A Zn atom (bonded to 4 O; to 5 O without the defect; 2.61 Å from the defect) at an O vacancy holding one H (charge +1; as H on metal; the missing O was bonded to 1 In, 1 Ga and 2 Zn; nearest metals Ga at 1.9 Å, Zn at 2.0 Å, In at 2.3 Å, Zn at 2.6 Å and Ga at 3.5 Å) in underdense amorphous InGaZnO4 of density 5.53 g/cm³ was studied in r²SCAN (remark: such values missed their lab check; a learned potential made the glass), where its ⁶⁷Zn NQCC (C_Q) equals -8.5 MHz and its quadrupolar asymmetry parameter ηQ equals 0.19.